Simulation summary

Q: What does rev-vdW-DF2 give for Mg_4 cluster supported on a MoSe₂ monolayer (lowest form found, unreacted with the surface) (remark: the same calculation in r2SCAN+rVV10 missed its lab check; a larger cell may hold a lower, longer shape)?
A: The average adatom–adatom binding energy per atom of the cluster, isolated-adatom reference (positive = attractive) is 0.26 eV, the E_(N−1) + E1 − EN (adsorbed clusters and isolated adatom) is 0.32 eV, the E/atom above the bulk metal is 0.75 eV, the mean adsorption energy per atom relative to free atoms (positive = exothermic) is 0.62 eV and the splitting energy into 2-atom + 2-atom adsorbed clusters is 0.53 eV.

Task: estimate the r2SCAN+rVV10 result for niobium cluster (n = 3) on a graphene support (lowest form found, unreacted with the surface) (remark: this method missed its lab check).
Answer: average adatom–adatom binding energy per atom of the cluster, isolated-adatom reference (positive = attractive) 2.18 eV, E_(N−1) + E1 − EN (adsorbed clusters and isolated adatom) 4.07 eV, E/atom above the bulk metal 3.28 eV and mean adsorption energy per atom relative to free atoms (positive = exothermic) 3.48 eV

Task: estimate the r2SCAN+rVV10 result for a supported cluster of 2 magnesium atoms on bare β-Mo₂N(001) (lowest form found, unreacted with the surface) (remark: this method missed its lab check; the slab's magnetism may be an artefact).
Answer: average adatom–adatom binding energy per atom of the cluster, isolated-adatom reference (positive = attractive) 0.18 eV, E_(N−1) + E1 − EN (adsorbed clusters and isolated adatom) 0.36 eV, E/atom above the bulk metal -0.22 eV and mean adsorption energy per atom relative to free atoms (positive = exothermic) 2.04 eV

Q: What does rev-vdW-DF2 give for a 2-atom Ru cluster on fluorinated α-Al2O3(0001), with 15.3 bridging F per nm² (lowest form found, unreacted with the surface) (remark: the same calculation in r2SCAN+rVV10 missed its lab check)?
A: The average adatom–adatom binding energy per atom of the cluster, isolated-adatom reference (positive = attractive) is 1.96 eV, the E_(N−1) + E1 − EN (adsorbed clusters and isolated adatom) is 3.93 eV, the E/atom above the bulk metal is 5.07 eV and the mean adsorption energy per atom relative to free atoms (positive = exothermic) is 2.09 eV.

Task: estimate the PBEsol result for Re_2 on clean RuAl(110) (lowest form found, unreacted with the surface) (remark: the same calculation in r2SCAN+rVV10 missed its lab check).
Answer: average adatom–adatom binding energy per atom of the cluster, isolated-adatom reference (positive = attractive) 0.36 eV, E_(N−1) + E1 − EN (adsorbed clusters and isolated adatom) 0.71 eV, E/atom above the bulk metal 1.92 eV and mean adsorption energy per atom relative to free atoms (positive = exothermic) 6.87 eV

Q: What does PBEsol give for a 3-atom In cluster on TiN(111), with a full layer of F in the places of the next N (lowest form found, unreacted with the surface) (remark: the same calculation in r2SCAN+rVV10 missed its lab check; a larger cell may hold a lower, longer shape; an idealized termination)?
A: The average adatom–adatom binding energy per atom of the cluster, isolated-adatom reference (positive = attractive) is 0.27 eV, the E_(N−1) + E1 − EN (adsorbed clusters and isolated adatom) is 0.66 eV and the mean adsorption energy per atom relative to free atoms (positive = exothermic) is 1.19 eV.

Task: estimate the PBEsol result for 6-atom Sb cluster on the Rh(111) surface (lowest form found, unreacted with the surface) (remark: the same calculation in r2SCAN+rVV10 missed its lab check; a larger cell may hold a lower, longer shape).
Answer: average adatom–adatom binding energy per atom of the cluster, isolated-adatom reference (positive = attractive) -0.12 eV, E_(N−1) + E1 − EN (adsorbed clusters and isolated adatom) -0.45 eV, mean adsorption energy per atom relative to free atoms (positive = exothermic) 4.89 eV, splitting energy into 4-atom + 2-atom adsorbed clusters -0.59 eV and splitting energy into 3-atom + 3-atom adsorbed clusters -0.67 eV

Task: estimate the RPBE result for a 4-atom Re cluster on Cu(111) (lowest form found, unreacted with the surface) (remark: the same calculation in r2SCAN+rVV10 missed its lab check).
Answer: average adatom–adatom binding energy per atom of the cluster, isolated-adatom reference (positive = attractive) 2.37 eV, E_(N−1) + E1 − EN (adsorbed clusters and isolated adatom) 3.71 eV, E/atom above the bulk metal 2.39 eV, mean adsorption energy per atom relative to free atoms (positive = exothermic) 4.65 eV and splitting energy into 2-atom + 2-atom adsorbed clusters 4.05 eV

Task: estimate the rev-vdW-DF2 result for a 6-atom Zn cluster on bare wurtzite ZnO(10-10) (lowest form found, unreacted with the surface) (remark: the same calculation in r2SCAN+rVV10 missed its lab check; a larger cell may hold a lower, longer shape).
Answer: average adatom–adatom binding energy per atom of the cluster, isolated-adatom reference (positive = attractive) 0.01 eV, E_(N−1) + E1 − EN (adsorbed clusters and isolated adatom) 0.13 eV, E/atom above the bulk metal 0.30 eV, mean adsorption energy per atom relative to free atoms (positive = exothermic) 0.80 eV and splitting energy into 3-atom + 3-atom adsorbed clusters 0.50 eV

Q: What does rev-vdW-DF2 give for Pd_4 cluster on the hydroxylated (1̄11) surface of monoclinic HfO₂ with 2.3 nm⁻² terminal OH and 2.3 nm⁻² bridging OH (lowest form found, unreacted with the surface) (remark: the same calculation in r2SCAN+rVV10 missed its lab check; may include a change of the surface itself)?
A: The average adatom–adatom binding energy per atom of the cluster, isolated-adatom reference (positive = attractive) is 0.10 eV, the E_(N−1) + E1 − EN (adsorbed clusters and isolated adatom) is 0.92 eV, the E/atom above the bulk metal is 1.55 eV, the mean adsorption energy per atom relative to free atoms (positive = exothermic) is 2.47 eV and the splitting energy into 2-atom + 2-atom adsorbed clusters is 1.10 eV.

Q: What does r2SCAN+rVV10 give for a 2-atom Zn cluster on monolayer MoTe2 (lowest form found, unreacted with the surface) (remark: this method missed its lab check)?
A: The average adatom–adatom binding energy per atom of the cluster, isolated-adatom reference (positive = attractive) is 0.12 eV, the E_(N−1) + E1 − EN (adsorbed clusters and isolated adatom) is 0.24 eV, the E/atom above the bulk metal is 1.36 eV and the mean adsorption energy per atom relative to free atoms (positive = exothermic) is 0.33 eV.

Task: estimate the RPBE result for Mn_5 on clean TaC(100) (lowest form found, unreacted with the surface) (remark: the same calculation in r2SCAN+rVV10 missed its lab check).
Answer: average adatom–adatom binding energy per atom of the cluster, isolated-adatom reference (positive = attractive) 0.84 eV, E_(N−1) + E1 − EN (adsorbed clusters and isolated adatom) 1.09 eV, mean adsorption energy per atom relative to free atoms (positive = exothermic) 2.53 eV and splitting energy into 3-atom + 2-atom adsorbed clusters 1.55 eV